First-principles data

According to r2SCAN-D4/SMD//B3LYP-D4, the wet-etch step in which H3PO4 in water breaks the Al-N bond of the AlN cluster model Al(OH)2(H2O)-NH2 (1 M etchant, 3 more waters treated explicitly, bond from the metal to the incoming group forms first) (remark: this method missed its lab check; the change with temperature is unreliable; the metal has fewer neighbors than in many solids, so may react far more easily than its film; the metal may hold too few waters; ωB97M-V's barriers on metals are below measured ones) has a log10 k (Eyring, per bond, k in s⁻¹, 80 °C, 1 M etchant) of 6.9 and a log10 k (Eyring, per bond, k in s⁻¹, 160 °C, 1 M etchant) of 8.2. According to PBE0-D3(BJ)/SMD//B3LYP-D4, the aqueous oxidation of the Si-Ge bond of SiH(OH)2-GeH3 (a cluster model of SiGe) by H2O2 with F⁻ (3 further explicit waters, etchant at 1 mol/L, its parts already together, multistep oxidation) (remark: this method missed its lab check; the change with temperature is unreliable; ωB97M-V's barriers for Ge and SiGe are far above those from measured etch rates) has a log₁₀(k_TST/s⁻¹) per bond (80 °C, [preassociated etchant] = 1 M) of 5.1. According to LC-ωPBE-D3(BJ)/SMD//B3LYP-D4, the aqueous cleavage of the Si-O bond of Si(OH)2-O in the ring Si(OH)2O(SiH2O)4 (a cluster model of SiO2) by HF with H3PO4 (reactants plus 3 explicit H2O, preformed etchant complex conc. 1 M, associative mechanism) (remark: this method missed its lab check; the change with temperature is unreliable) has a log₁₀(k_TST/s⁻¹) per bond (80 °C, [preassociated etchant] = 1 M) of 4.5 and a log₁₀(k_TST/s⁻¹) per bond (160 °C, [preassociated etchant] = 1 M) of 4.0. At the LC-ωPBE-D3(BJ)/SMD//B3LYP-D4 level, the Si(SiH3)F2-H cluster (silicon model) with its Si-H bond oxidized by H2O2 and F⁻ in aqueous solution (3 more explicit waters, c(etchant) = 1 mol/L, etchant preassembled, oxidation in multiple steps) (remark: this method missed its lab check; the change with temperature is unreliable) shows a log₁₀(k_TST/s⁻¹) per bond (80 °C, [preassociated etchant] = 1 M) of -1.5. At the PBE0-D3(BJ)/SMD//B3LYP-D4 level, the Sc-O bond-breaking step in wet etching of Sc2O3 (modeled by the Sc(OH)F(H2O)-OSc(OH)2(H2O) cluster) by liquid water (hydrolyzed in pure water, 3 more waters included explicitly) (remark: this method missed its lab check; the change with temperature is unreliable; the metal has fewer neighbors than in many solids, so may react far more easily than its film; the metal may hold too few waters; ωB97M-V's barriers on metals are below measured ones; forms with a further bridge, which can be much lower, were left out) shows a log₁₀(k_TST/s⁻¹) per bond (pure H₂O, 80 °C) of 7.8. According to LC-ωPBE-D3(BJ)/SMD//B3LYP-D4, the wet-etch reaction in which aqueous NH2O⁻ breaks the Si-Si bond of silicon modeled as a SiF3-SiH3 cluster (explicit solvation by 3 further H2O, 1 mol dm⁻³ etchant, by an associative mechanism) (remark: this method missed its lab check; the change with temperature is unreliable) has a log10 k (Eyring, per bond, k in s⁻¹, 80 °C, 1 M etchant) of 4.3. At the LC-ωPBE-D3(BJ)/SMD//B3LYP-D4 level, the wet-etch step in which HCl in water breaks the Sc-O bond of the Sc2O3 cluster model Sc(OH)2(H2O)-OSc(OH)2(H2O) (via initial addition of the incoming ligand to the metal, 1 M etchant as a preformed complex, 3 added explicit waters) (remark: this method missed its lab check; the change with temperature is unreliable; the metal has fewer neighbors than in many solids, so may react far more easily than its film; the metal may hold too few waters; ωB97M-V's barriers on metals are below measured ones; forms with a further bridge, which can be much lower, were left out) shows a log₁₀(k_TST/s⁻¹) per bond (80 °C, [preassociated etchant] = 1 M) of 6.2. At the LC-ωPBE-D3(BJ)/SMD//B3LYP-D4 level, the wet-etch step in which H3PO4 in water breaks the Si-O bond of the SiO2 cluster model Si(OH)3-OSi(OH)3 (explicit solvation by 6 further H2O, 1 mol dm⁻³ etchant, by an associative mechanism) (remark: this method missed its lab check; the change with temperature is unreliable) shows a log10 k (Eyring, per bond, k in s⁻¹, 80 °C, 1 M etchant) of 1.3 and a log10 k (Eyring, per bond, k in s⁻¹, 160 °C, 1 M etchant) of 1.1. According to ωB97M-V/SMD//B3LYP-D4, the aqueous oxidation of the Si-Si bond of SiH(SiH3)2-SiH3 (a silicon cluster model) by H2O2 with H3O⁺ (1 mol dm⁻³ preassociated etchant, 3 further water molecules treated explicitly, oxidation in one elementary step) (remark: this method missed its lab check) has a log₁₀(k_TST/s⁻¹) per bond (25 °C, [preassociated etchant] = 1 M) of -10.7. According to PBE0-D3(BJ)/SMD//B3LYP-D4, the hydrolysis of the Si-Si bond in SiH(SiH3)2-SiH3 (a cluster model of silicon) in aqueous solution (+4 explicit H2O, pure H2O, direct, no adduct) (remark: this method missed its lab check; the change with temperature is unreliable) has a log₁₀(k_TST/s⁻¹) per bond (pure H₂O, 80 °C) of -9.7 and a log₁₀(k_TST/s⁻¹) per bond (pure H₂O, 160 °C) of -7.2. At the LC-ωPBE-D3(BJ)/SMD//B3LYP-D4 level, the aqueous cleavage of the Al-O bond of [Al(OH)3-OSi(OH)3]⁻ (a cluster model of a silicate of Al) by HCl (3 further explicit waters, etchant at 1 mol/L, its parts already together, a path on which the metal first binds the new group) (remark: this method missed its lab check; the change with temperature is unreliable; the metal has fewer neighbors than in many solids, so may react far more easily than its film; the metal may hold too few waters; ωB97M-V's barriers on metals are below measured ones; forms with a further bridge, which can be much lower, were left out) shows a log₁₀(k_TST/s⁻¹) per bond (80 °C, [preassociated etchant] = 1 M) of 5.7. At the LC-ωPBE-D3(BJ)/SMD//B3LYP-D4 level, the aqueous cleavage of the Si-N bond of Si(OSiH3)(NH2)2-NHSiH3 (a cluster model of silicon oxynitride) by water (helped by H3PO4) (3 further explicit waters, etchant at 1 mol/L, associative path) (remark: this method missed its lab check; the change with temperature is unreliable; probably overstates the barrier, as another protonated group would leave first; another of the molecules may react from a side branch more easily; ωB97M-V's Si-N barriers are far below those from measured etch rates) shows a log10 k (Eyring, per bond, k in s⁻¹, 80 °C, 1 M etchant) of 3.0 and a log10 k (Eyring, per bond, k in s⁻¹, 160 °C, 1 M etchant) of 4.7. At the ωB97M-V/C-PCM//B3LYP-D4 level, the aqueous cleavage of the Ga-N bond of Ga(OH)F(H2O)-NHGa(OH)2(H2O) (a cluster model of GaN) by acid hydrolysis with H3O⁺ (3 further explicit waters, etchant at 1 mol/L, hydrolysis) (remark: this method missed its lab check; the change with temperature is unreliable; the metal has fewer neighbors than in many solids, so may react far more easily than its film; the metal may hold too few waters; ωB97M-V's barriers on metals are below measured ones; forms with a further bridge, which can be much lower, were left out) shows a log10 k (Eyring, per bond, k in s⁻¹, 80 °C, 1 M etchant) of 3.5 and a log10 k (Eyring, per bond, k in s⁻¹, 160 °C, 1 M etchant) of 5.4. According to ωB97M-V/C-PCM//B3LYP-D4, breaking of the Si–N bond in the SiCN model compound Si(CH3)2(NH2)-NHSiH3 by HF combined with HCl under aqueous conditions (reactants plus 3 explicit H2O, preformed etchant complex conc. 1 M, associative mechanism) (remark: this method missed its lab check; the change with temperature is unreliable; ωB97M-V's Si-N barriers are far below those from measured etch rates) has a log₁₀(k_TST/s⁻¹) per bond (80 °C, [preassociated etchant] = 1 M) of 7.0. At the LC-ωPBE-D3(BJ)/SMD//B3LYP-D4 level, the wet-etch step in which HF in water breaks the W-O bond of the WO3 cluster model WO2(OH)-OWO2OH (1 further explicit water, 1 mol/L etchant, metal-first pathway (the new group binds the metal first)) (remark: this method missed its lab check; the change with temperature is unreliable; the vibrations don't confirm a saddle; the metal has fewer neighbors than in many solids, so may react far more easily than its film; the metal may hold too few waters; ωB97M-V's barriers on metals are below measured ones; forms with a further bridge, which can be much lower, were left out) shows a log10 k (Eyring, per bond, k in s⁻¹, 80 °C, 1 M etchant) of 5.0. At the ωB97M-V/C-PCM//B3LYP-D4 level, HF attack on the Si-O bond of Si(OH)2-O in the Si(OH)2O(SiH2O)3 ring, a cluster model of SiO2, in water (explicit solvation by 3 further H2O, 1 mol dm⁻³ etchant, by an associative mechanism) (remark: this method missed its lab check; the change with temperature is unreliable) shows a log10 k (Eyring, per bond, k in s⁻¹, 80 °C, 1 M etchant) of 0.7. At the LC-ωPBE-D3(BJ)/SMD//B3LYP-D4 level, the aqueous cleavage of the Si-O bond of Si(OH)3-OSiH3 (a cluster model of SiO2) by H3PO4 with H3O⁺ (3 further explicit waters, etchant at 1 mol/L, its parts already together, associative path) (remark: this method missed its lab check; the change with temperature is unreliable; a lower path may exist) shows a log₁₀(k_TST/s⁻¹) per bond (80 °C, [preassociated etchant] = 1 M) of 0.2 and a log₁₀(k_TST/s⁻¹) per bond (160 °C, [preassociated etchant] = 1 M) of 0.5. According to ωB97M-V/C-PCM//B3LYP-D4, the reaction in water in which H2O2 oxidizes the Si–H bond of Si(SiH3)3–H (a molecular model of silicon) (1 extra explicit H2O, 1 M etchant, multistep oxidation) (remark: this method missed its lab check; the change with temperature is unreliable) has a log10 k (Eyring, per bond, k in s⁻¹, 80 °C, 1 M etchant) of -12.8. At the LC-ωPBE-D3(BJ)/SMD//B3LYP-D4 level, the aqueous cleavage of the Si-O bond of Si(OH)3-OGe(OH)3 (a cluster model of SiGe's oxide) by two HF (reactants plus 3 explicit H2O, preformed etchant complex conc. 1 M, associative mechanism) (remark: this method missed its lab check; the change with temperature is unreliable; a lower path may exist) shows a log₁₀(k_TST/s⁻¹) per bond (80 °C, [preassociated etchant] = 1 M) of 2.6. At the ωB97M-V/C-PCM//B3LYP-D4 level, the aqueous cleavage of the Si-H bond of Si-H at a corner of a ten-atom cage cut from silicon and capped with H, as on a (111) face (a cluster model of silicon) by F⁻ with NH4⁺ (reactants plus 3 explicit H2O, preformed etchant complex conc. 1 M, associative mechanism) (remark: this method missed its lab check; the change with temperature is unreliable) shows a log₁₀(k_TST/s⁻¹) per bond (80 °C, [preassociated etchant] = 1 M) of -8.9. At the ωB97M-V/C-PCM//B3LYP-D4 level, Si–O bond cleavage in SiF3-OSiH3 (a cluster model of SiO2) by HF2⁻ in aqueous solution (explicit solvation by 2 further H2O, 1 mol dm⁻³ etchant, by an associative mechanism) (remark: this method missed its lab check; the change with temperature is unreliable; rough, as its top isn't a saddle) shows a log10 k (Eyring, per bond, k in s⁻¹, 80 °C, 1 M etchant) of 7.0. According to PBE0-D3(BJ)/SMD//B3LYP-D4, the cleavage of the Al–N bond by aqueous F⁻ in the AlF2(H2O)-NHAl(OH)2(H2O) cluster model of AlN (1 M etchant, 3 more waters treated explicitly, bond from the metal to the incoming group forms first) (remark: this method missed its lab check; the change with temperature is unreliable; the metal has fewer neighbors than in many solids, so may react far more easily than its film; the metal may hold too few waters; ωB97M-V's barriers on metals are below measured ones; forms with a further bridge, which can be much lower, were left out) has a log10 k (Eyring, per bond, k in s⁻¹, 80 °C, 1 M etchant) of 6.9. According to LC-ωPBE-D3(BJ)/SMD//B3LYP-D4, the aqueous oxidation of the Ge-Ge bond of Ge(OGeH3)2(GeH3)-GeH3 (a cluster model of germanium under its native oxide) by peracetic acid (3 further explicit waters, etchant at 1 mol/L, multistep oxidation) (remark: this method missed its lab check; the change with temperature is unreliable; ωB97M-V's barriers for Ge and SiGe are far above those from measured etch rates) has a log10 k (Eyring, per bond, k in s⁻¹, 80 °C, 1 M etchant) of -6.7. At the ωB97M-V/C-PCM//B3LYP-D4 level, the aqueous cleavage of the Zn-S bond of Zn(OH)(H2O)2-SH (a cluster model of ZnS) by water (3 further explicit waters, in pure water, hydrolysis) (remark: this method missed its lab check; the change with temperature is unreliable; the metal has fewer neighbors than in many solids, so may react far more easily than its film; the metal may hold too few waters; ωB97M-V's barriers on metals are below measured ones) shows a log₁₀(k_TST/s⁻¹) per bond (pure H₂O, 80 °C) of 3.5 and a log₁₀(k_TST/s⁻¹) per bond (pure H₂O, 160 °C) of 4.6. At the ωB97M-V/SMD//B3LYP-D4 level, the aqueous cleavage of the Si-O bond of Si(OH)3-OAl(OH)3⁻ (a cluster model of a silicate of Al) by water (helped by H3PO4) (3 further explicit waters, etchant at 1 mol/L, associative path) (remark: this method missed its lab check; the change with temperature is unreliable; the metal has fewer neighbors than in many solids, so may react far more easily than its film; the metal may hold too few waters; forms with a further bridge, which can be much lower, were left out) shows a log10 k (Eyring, per bond, k in s⁻¹, 80 °C, 1 M etchant) of 1.8 and a log10 k (Eyring, per bond, k in s⁻¹, 160 °C, 1 M etchant) of 1.9. At the ωB97M-V/C-PCM//B3LYP-D4 level, the aqueous oxidation of the Si-Si bond of SiH(OH)-SiH2 in the ring SiH(OH)(SiH2)5 (a cluster model of amorphous silicon) by H2O2 (3 further explicit waters, etchant at 1 mol/L, multistep oxidation) (remark: this method missed its lab check; the change with temperature is unreliable) shows a log10 k (Eyring, per bond, k in s⁻¹, 80 °C, 1 M etchant) of -3.0. At the PBE0-D3(BJ)/SMD//B3LYP-D4 level, the splitting of the silicon model compound Si(SiH3)(OH)2-SiH3 at the Si-Si bond by HF in water (explicit solvation by 4 further H2O, 1 mol dm⁻³ etchant, by an associative mechanism) (remark: this method missed its lab check; the change with temperature is unreliable) shows a log10 k (Eyring, per bond, k in s⁻¹, 80 °C, 1 M etchant) of 0.5. At the r2SCAN-D4/SMD//B3LYP-D4 level, Zr-O bond breaking by H2O2(aq), without O-O scission, in ZrO2 modeled as a Zr(OH)3-OZr(OH)3 cluster (1 M etchant, 3 more waters treated explicitly, bond from the metal to the incoming group forms first) (remark: this method missed its lab check; the change with temperature is unreliable; the metal has fewer neighbors than in many solids, so may react far more easily than its film; the metal may hold too few waters; ωB97M-V's barriers on metals are below measured ones; forms with a further bridge, which can be much lower, were left out) shows a log10 k (Eyring, per bond, k in s⁻¹, 80 °C, 1 M etchant) of 5.6. According to PBE0-D3(BJ)/SMD//B3LYP-D4, H3O⁺-mediated Si–O bond hydrolysis in Si(OSiH3)F2–OSiH3 (SiO2 cluster model) in aqueous solution (cluster-continuum, 1 added explicit waters, etchant at 1 M, addition–elimination via an adduct) (remark: this method missed its lab check; the change with temperature is unreliable; with so few waters the barrier may be far off) has a log10 k (Eyring, per bond, k in s⁻¹, 80 °C, 1 M etchant) of -4.6 and a log10 k (Eyring, per bond, k in s⁻¹, 160 °C, 1 M etchant) of -2.9. According to LC-ωPBE-D3(BJ)/SMD//B3LYP-D4, the aqueous cleavage of the Si-O bond of Si(CH3)2-O in the ring Si(CH3)2O(SiH2O) (a cluster model of a low-k organosilicate) by water (3 further explicit waters, in pure water, associative path) (remark: this method missed its lab check; the change with temperature is unreliable) has a log₁₀(k_TST/s⁻¹) per bond (pure H₂O, 80 °C) of 3.2 and a log₁₀(k_TST/s⁻¹) per bond (pure H₂O, 160 °C) of 3.4. At the ωB97M-V/C-PCM//B3LYP-D4 level, the aqueous cleavage of the Si-O bond of SiF-O at a corner of the prism Si6O9, on the edge between its two triangles, whose other corners bear H (a cluster model of SiO2) by acid hydrolysis with H3O⁺ (explicit solvation by 3 further H2O, 1 mol dm⁻³ etchant, by an associative mechanism) (remark: this method missed its lab check; the change with temperature is unreliable; a structure keeps a stray imaginary mode; probably too high, as the hydronium must stay beside the bond) shows a log10 k (Eyring, per bond, k in s⁻¹, 80 °C, 1 M etchant) of -5.2 and a log10 k (Eyring, per bond, k in s⁻¹, 160 °C, 1 M etchant) of -3.8. At the ωB97M-V/C-PCM//B3LYP-D4 level, the aqueous cleavage of the Si-O bond of Si(C(CH3)3)(CH3)2-OSiH3 (a cluster model of a silylated oxide or low-k film) by H3PO4 (adduct-free direct pathway, 1 M etchant, 3 added explicit waters) (remark: this method missed its lab check; the change with temperature is unreliable) shows a log10 k (Eyring, per bond, k in s⁻¹, 80 °C, 1 M etchant) of -8.9 and a log10 k (Eyring, per bond, k in s⁻¹, 160 °C, 1 M etchant) of -6.6.